Computed values

compound & space group & theory & V/N [Å3/atom] \\
\hline
PdTeSe3 & P-1 & r2SCAN+rVV10 & 26.8 \\